First-principles data

Sn2VTi5O2 [Amm2, orthorhombic] by DFT (PBEsol) → enthalpy of formation -1.24 eV atom⁻¹
Al2LaCaSi2 [P-3m1, trigonal], Hf substitutional on Ca, substitution level 1/4 by r2SCAN meta-GGA → a 4.190 angstrom, lattice constant c 8.587 angstrom, ⟨d⟩ from the doped site to its 12 NNs 3.124 angstrom, per-atom volume change ΔV/V0 -4.252 %